DFT results

HSE06 (VASP, on a learned potential's structure, cutoff ev: 600, fock grid: Normal, mesh: 4) gives Si hopping along Si⁰-Si²⁺-O at a Si(001)/SiO2 interface, model A (entry 38: Si-Si 2.34 Å, Si-O-Si 143°) a formation energy (reference: atom in c-Si) of 4.45 eV.